ordered GaAs0.8Sb0.2 (Cm, #8), neutral interstitial F (F_i), 30-atom cell / PBEsol / largest atomic shift in the host crystal 0.224 Å
InGaAl2N4 (Cm, #8), Mg-for-Al substitution (MgAl) (site 1 of 2), 25% Mg / PBE (remark: doubtful: the moment doesn't fit the electron count, so bands are partly filled on this k-mesh) / net magnetic moment of the simulation cell (spin only) 0.860 Bohr magnetons / maximum local spin moment 0.228 Bohr magnetons
Pb3SnSeTe3 (P4/mmm) / SevenNet-0 (machine-learned potential) / formation enthalpy -0.43 eV/atom
AuCu3-type YIn3 (111) (Pm-3m, #221), 8.1 Å film / PBE / work function Φ 3.88 eV
potassium fluoride (KF), (001) film, about 14 Å thick, with Rb for the outermost K / LDA / IP 5.81 eV
β-tin nitride (0001), 3.5 Å film / PBE+D3 / calculated VBM–CBM gap 1.29 eV [experiment: bulk Sn3N4 (γ, spinel, Fd-3m): band gap 1.55 eV]
Al2B2As3Sb (Cm, #8) / PBEsol+D3(BJ) / calculated VBM–CBM gap 0.00 eV
AuCuSn2 (10-10) (P-3m1, #164), 7.3 Å film / PBE+D3 / work function Φ 4.15 eV
Sb3Al3P2As4 (Cm, #8) / PBEsol / formation enthalpy -0.12 eV/atom
ZrTaC2 (R-3m, #166), neutral Zr-on-Ta antisite defect (ZrTa), 28-atom cell, from the pure elements / PET-OMAD-S (machine-learned potential) / ΔE_f -0.38 eV
ordered Ge0.5Si0.5O2 (110) (I41md, #109), 8.6 Å film / PBE (remark: doubtful: it includes the strain energy of another functional's geometry) / surface energy per unit area 0.76 J m-2
TaNbO5 (Pm), neutral O vacancy (next to 2 Ta), 28-atom cell, from the pure elements / r²SCAN / ΔE_f 5.68 eV
magnesium alanate (MgAl2H8), neutral Al monovacancy (VAl) in a sheet, 44-atom cell / PBE / net magnetic moment of the simulation cell (spin only) 3 Bohr magnetons / maximum local spin moment 0.913 Bohr magnetons
sodalite-type magnesium oxide / HSE06@PBE / calculated VBM–CBM gap 4.45 eV [experiment: MgO (Fm-3m): band gap 7.8 eV (direct)]
Mo3InSe3 (P63/m) / LDA / mean atomic volume 20.5 Å^3/atom
diiron boride (Fe2B) (I4/mcm, #140), (101) facet, 4.7 Å film / LDA / net spin moment 1.25 μB/atom